Simulation summary

Task: estimate the PBEsol result for the point defect In_Al in Sc₃CoAl₃Sn₂ in No. 157 (1 in every 9 substituted).
Answer: density of states within about 0.4 eV of the Fermi energy 0.454 states/eV per atom

Task: estimate the LDA result for the point defect Bi_Ca in CaCuO₂ in No. 123 (1 in every 8 substituted).
Answer: density of states within about 0.4 eV of the Fermi energy 0.164 states/eV per atom

Task: estimate the LDA result for the point defect Cl_S in Y₂SiS in No. 141 (25% Cl substitution).
Answer: density of states within about 0.4 eV of the Fermi energy 0.219 states/eV per atom

Q: What does LDA give for the neutral point defect Cᵢ in Ni₂Cu₃Al₃ in No. 189 (cell size N_atoms = 24)?
A: The density of states within about 0.4 eV of the Fermi energy is 0.351 states/eV per atom.

Task: estimate the HSE06 result for Ag substituting for Ni (next to 4 Ni and 8 Pt) in NiPt in C2/m (1 in 16) (remark: doubtful: the cells may be in different spin or electronic states, so their differences needn't come from the stated change).
Answer: density of states within about 0.4 eV of the Fermi energy 0.353 states/eV per atom, spin polarization around the Fermi energy -25.48 %, total spin moment m_s of the cell 18.99 μB and maximum local spin moment 1.334 μB

Q: What does LDA give for Au substituting for Pd in VPd12 in Im-3 (1 in 24)?
A: The density of states within about 0.4 eV of the Fermi energy is 1.249 states/eV per atom.

Q: What does SG4 give for the neutral point defect V_Si (9-fold site) in HfNi₆Si₄ in No. 187 (cell size N_atoms = 33) (remark: doubtful: the average over energy may be far from the value at the Fermi level itself, and can even change the other way)?
A: The density of states within about 0.4 eV of the Fermi energy is 0.518 states/eV per atom.

Q: What does TM give for Al-site Bi in B2 AlPd in Pm-3m (1/16 substitution)?
A: The density of states within about 0.4 eV of the Fermi energy is 0.331 states/eV per atom.